{"formula": "LaTeCl", "sg": "P4/nmm", "xc": "HSE06+SOC", "S (undoped, 600 K) [μV/K]": -179, "S (undoped, 900 K) [μV/K]": -150}
{"formula": "tetragonal BaIn3Ir", "sg": "No. 107", "case": "193Ir Mössbauer spectrum", "xc": "DFT (r2SCAN)", "Ir quadrupole splitting [mm/s]": 0.43, "electric field gradient Vzz at Ir [×10²¹ V/m²]": 2.76, "EFG asymmetry parameter η at the Ir site": 0.00}
{"formula": "monoclinic Br8Rb2Zr", "sg": "No. 12", "xc": "r2SCAN+rVV10 shifted to the HSE06 gap", "calculated excess of the optical onset over the energy gap [eV]": 0.51}
{"formula": "Al0.6875In0.3125N/Al0.8125In0.1875N (substrate: GaN(0001))", "xc": "HSE06+SOC", "remark": "this method failed a lab check: barrier for holes", "band offset VBM(In0.3125Al0.6875N) − VBM(In0.1875Al0.8125N) [eV]": 0.166}
{"formula": "Sn(100) in contact with ZnAl2O4(001) (spinel type)", "xc": "r2SCAN+rVV10", "equilibrium interface separation deq [Å]": 3.01}
{"formula": "tetragonal Cu2Mn3O8Se2Sr4", "sg": "No. 139", "xc": "DFT (r2SCAN)", "Curie-Weiss temperature θCW [K]": 134}
{"formula": "IrGa on InGaAs2(110)", "xc": "DFT (r2SCAN)", "interface energy E_int [J/m^2]": 0.82}
{"formula": "Bi6Ti3TeO18", "sg": "P1", "case": "Sn on Bi's site, site 1a at 0 0 0, in the growth that favours it most", "xc": "r2SCAN with HSE06 band edges", "charge-state +1 formation energy (EF at the VB maximum) [eV]": -0.06}
{"formula": "monoclinic MgNa2PaTe4", "sg": "No. 10", "xc": "r2SCAN+rVV10", "ΔHf [eV atom⁻¹]": -1.1}
{"formula": "orthorhombic Ag3Au2Pd3", "sg": "No. 47", "case": "197Au Mössbauer spectrum", "xc": "DFT (r2SCAN)", "Au quadrupole splitting [mm/s]": 0.56, "electric field gradient Vzz at Au [×10²¹ V/m²]": 4.75, "EFG asymmetry parameter η at the Au site": 0.82}
{"formula": "hexagonal AuC2GaTa4", "sg": "No. 187", "case": "197Au Mössbauer spectrum", "xc": "DFT (r2SCAN)", "Au quadrupole splitting [mm/s]": -4.13, "electric field gradient Vzz at Au [×10²¹ V/m²]": -39.0, "EFG asymmetry parameter η at the Au site": 0.00}
{"formula": "monoclinic Cu2H2NaO10Se2", "sg": "No. 12", "xc": "r2SCAN shifted to the HSE06 gap", "refractive index at 589 nm at 24° to the c axis": 1.91, "principal refractive index at 589 nm (54° from a)": 2.24}
{"formula": "tetragonal AuSr6Zn", "sg": "No. 139", "xc": "DFT (r2SCAN)", "intraband plasma frequency [eV]": 2.63, "root mean square (RMS) electron velocity on the Fermi surface [×10⁵ m/s]": 4.36, "ρ·λ [×10⁻¹⁶ Ω m²]": 33.1, "ħω_p,min [eV]": 2.13, "plasma frequency along the direction where it is highest [eV]": 2.85, "ρ × λ (best axis) [×10⁻¹⁶ Ω m²]": 29.2}
{"formula": "PdCu3N", "sg": "Pm-3m", "xc": "HSE06+SOC", "undoped electrical conductivity over relaxation time at 300 K [×10¹⁸ per Ω m s]": 18, "undoped electrical conductivity over relaxation time at 600 K [×10¹⁸ per Ω m s]": 27, "undoped electrical conductivity over relaxation time at 900 K [×10¹⁸ per Ω m s]": 36}
{"formula": "tetragonal AuNb2Rh", "sg": "No. 123", "xc": "DFT (r2SCAN)", "electric field gradient Vzz at Nb [×10²¹ V/m²]": 0.38, "EFG asymmetry parameter η at the Nb site": 0.24, "Nb NQCC (absolute value) [MHz]": 2.97, "Nb NQR frequency ν_NQR (highest line) [MHz]": 0.492}
{"formula": "rhombohedral B2BaO7Sb2", "sg": "No. 155", "case": "at 300 K", "xc": "DFT (r2SCAN)", "lattice thermal conductivity along the a axis within a single 100 nm grain [W/m·K]": 1.8, "intragranular κ_lat along the b axis (grain size 100 nm) [W/m·K]": 1.8, "phonon thermal conductivity in the c direction inside one 100 nm grain [W/m·K]": 0.94}